DFT results

Compound  System  Method  Remark  Result
CH3O adlayer on the Ir(100) surface  surface cell area 1.19 nm²  RPBE//rev-vdW-DF2  at best metastable in rev-vdW-DF2; a forced packing, past saturation  adlayer formation energy per adsorbate at 11.8 nm⁻², from CH4(g), H2O(g) and H2(g) 2.80 eV
layer of adsorbed 2,4-pentanedionate on the Al-terminated (10-11) facet of Ni2Al3  1.21 nm² cell, acac: acetylacetonate  r2SCAN+rVV10//rev-vdW-DF2  not checked against measurements; a forced packing, past saturation  adlayer formation energy per adsorbate at 4.1 nm⁻², from CH4(g), H2O(g) and H2(g) 3.73 eV
adsorbed oxygen atoms on the Al/Cu-terminated η2-CuAl(001) surface, indexed with b < c < a  surface cell area 1.23 nm²  r2SCAN+rVV10//rev-vdW-DF2  not checked against measurements; the surface itself rearranges; lies above a mixture of thinner and denser layers in rev-vdW-DF2  average formation energy per adsorbate at a coverage of 4.1 nm⁻², relative to gas-phase O2 -3.97 eV
atomic Cl adlayer on the Al/Cu-terminated θ-CuAl2(101) surface  surface cell area 1.41 nm²  RPBE//rev-vdW-DF2  not checked against measurements; the surface itself rearranges  average formation energy per adsorbate at a coverage of 7.1 nm⁻², relative to gas-phase Cl2 -1.87 eV; average formation energy per adsorbate at a coverage of 8.5 nm⁻², relative to gas-phase Cl2 -1.76 eV; average formation energy per adsorbate at a coverage of 9.9 nm⁻², relative to gas-phase Cl2 -1.66 eV
an adlayer of NH on Al-terminated D023-ZrAl3(110)  1.47 nm² cell  optB88-vdW//rev-vdW-DF2  not checked against measurements  average formation energy per adsorbate with respect to NH3 and H2 gases, 0.7 adsorbates/nm² -1.19 eV; average formation energy per adsorbate with respect to NH3 and H2 gases, 2.0 adsorbates/nm² -1.17 eV; average formation energy per adsorbate with respect to NH3 and H2 gases, 4.1 adsorbates/nm² -1.14 eV; average formation energy per adsorbate with respect to NH3 and H2 gases, 6.1 adsorbates/nm² -1.11 eV; average formation energy per adsorbate with respect to NH3 and H2 gases, 8.2 adsorbates/nm² -1.07 eV; average formation energy per adsorbate with respect to NH3 and H2 gases, 10.2 adsorbates/nm² -1.04 eV